Compound & Symmetry & Case & Functional & Remark & Result \\
\hline
Mn2Al2PbGe & No. 99 & Mn-site Mo (Mo_{Mn}), 25% Mo & LDA & - & density of states within about 0.4 eV of the Fermi energy 0.617 states/eV per atom; DOS spin polarization near EF -15.99 %; total spin magnetic moment of the cell 6.87 Bohr magnetons; maximum site-projected spin moment 2.218 Bohr magnetons \\
Ti3Ag & No. 194 & - & PBEsol & - & density of states within about 0.4 eV of the Fermi energy 1.523 states/eV per atom \\
Ti4Cr2CN & P-3m1 & neutral C vacancy, 32-atom cell & PBE & - & density of states within about 0.4 eV of the Fermi energy 0.856 states/eV per atom; DOS spin polarization near EF 1.68 %; total spin magnetic moment of the cell 15.65 Bohr magnetons; maximum site-projected spin moment 2.213 Bohr magnetons \\
ordered W0.5Mo0.5Si2 & No. 67 & neutral W antisite on the Mo site (W_{Mo}), 36-atom cell & PBEsol & - & density of states within about 0.4 eV of the Fermi energy 0.123 states/eV per atom \\
rutile-type iridium dioxide & - & - & PW91 & - & density of states within about 0.4 eV of the Fermi energy 0.484 states/eV per atom \\
ordered Zr0.5Ti0.5N & No. 166 & neutral Ti vacancy (V_{Ti}), 32-atom cell & r²SCAN & - & density of states within about 0.4 eV of the Fermi energy 0.309 states/eV per atom \\
Nb4NiSi & P4/mcc & - & LAK & - & density of states within about 0.4 eV of the Fermi energy 0.750 states/eV per atom \\
NbWTi2O8 & Pm & F substituting for O (site 7 of 8), 12.5% F & PBE & - & density of states within about 0.4 eV of the Fermi energy 0.522 states/eV per atom \\
MnNi3Al2 & No. 123 & Ni-site Ga (Ga_{Ni}) (next to 8 Al), 1 in 12 & r²SCAN & - & density of states within about 0.4 eV of the Fermi energy 0.465 states/eV per atom; DOS spin polarization near EF -23.18 %; total spin magnetic moment of the cell 18.89 Bohr magnetons; maximum site-projected spin moment 3.851 Bohr magnetons \\
TaSSe & P63mc & neutral Ta vacancy, 24-atom cell & rev-vdW-DF2 & - & density of states within about 0.4 eV of the Fermi energy 0.548 states/eV per atom \\
VB2 (vanadium diboride) & No. 65 & - & PBE & - & density of states within about 0.4 eV of the Fermi energy 0.411 states/eV per atom; orientationally averaged unscreened plasma frequency 5.987 eV; orientation-averaged ρλ product 7.189 10⁻¹⁶ Ω m² \\
Cd6S5Se & P-3m1 & - & PBE & doubtful & density of states within about 0.4 eV of the Fermi energy 0.079 states/eV per atom \\
LiPd2Sn & No. 225 & Li-site Au (Au_{Li}), 1 in 8 & r²SCAN & - & density of states within about 0.4 eV of the Fermi energy 0.386 states/eV per atom \\
Fe3Co2Ni & No. 10 & - & PW91 & - & density of states within about 0.4 eV of the Fermi energy 0.903 states/eV per atom; DOS spin polarization near EF -67.84 %; maximum site-projected spin moment 2.812 Bohr magnetons \\
Y3TiO6 & No. 189 & - & r2SCAN+rVV10 & - & density of states within about 0.4 eV of the Fermi energy 0.341 states/eV per atom; DOS spin polarization near EF 64.51 %; maximum site-projected spin moment 0.649 Bohr magnetons \\
ordered Hf0.75Ti0.25N & No. 166 & N-site C (C_{N}) (next to 6 Hf), 25% C & PBE & - & density of states within about 0.4 eV of the Fermi energy 0.311 states/eV per atom \\